At the GGA-PBEsol level, germanium ditelluride (GeTe2) in Fdd2, no. 43 (+3% biaxial strain in (001), no Poisson relaxation) shows an energy relative to the unstrained cell of 7.617 meV/atom and a mean in-plane stress, positive in tension of 1.067 GPa.

At the MS1 level, ScMo2Al4 in I4/mmm shows a density of states within about 0.2 eV of the Fermi level of 0.453 states/eV per atom.

At the r²SCAN level, TlIn4Br3I2 in C2/m shows a volume of 39.1 Å³/atom.

At the GGA-PBEsol level, ordered ZnS0.25Se0.5Te0.25 in C2/m, no. 12 shows a density of states within about 0.2 eV of the Fermi level of 0.178 states/eV per atom.

At the HSE level, Li1 Mg1 Pt1 Sb1 in F-43m, no. 216 shows an energy of formation of -0.73 eV/atom.

At the LDA level, cadmium(II) selenide (CdSe) in P63/mmc, no. 194 shows a density of states within about 0.2 eV of the Fermi level of 0.084 states/eV per atom and an energy relative to the zinc blende structure of 115.9 meV/atom.

At the HSE level, Ga1 Nb1 Pd1 in P-6m2, no. 187 shows a volume of 15.7 Å³/atom.

According to WC, Al3 As1 P2 in P3m1, no. 156 (+1.5% uniaxial strain parallel to [1-100]) has an energy relative to the unstrained cell of 1.724 meV/atom and a uniaxial stress, positive in tension of 1.753 GPa.

According to SOGGA, ordered Sc0.25In0.25Al0.5N in R-3m, no. 166 (7.5 GPa) has a volume of 9.7 Å³/atom.

According to LDA, Ag1 F6 Ga1 In2 in P-3m1, no. 164 (remark: doubtful: it includes the strain energy of another functional's geometry) has an energy of formation of -1.95 eV/atom.

At the GGA-PBEsol level, Ge2 Pd1 Pt5 Si1 in Amm2, no. 38 shows a lowest optical phonon at the zone centre (negative if imaginary) of 52.38 cm⁻¹, an electron-phonon coupling constant λ of 0.314 and an electrons' mean free path at 300 K of 9.214 nm.

According to GGA-PBEsol, Sc3RhGa2 in P4/mmm (remark: doubtful: the k-mesh, or the interpolation on it, may be too coarse) has a resistivity from phonons at 300 K (in the basal plane) of 31.10 μΩ cm and a resistivity from phonons at 300 K (along c) of 34.37 μΩ cm.